First-principles data

film of Lu<sub>3</sub>Si<sub>5</sub> on Si(111), with Ga segregation by r²SCAN → interface energy 0.23 J/m²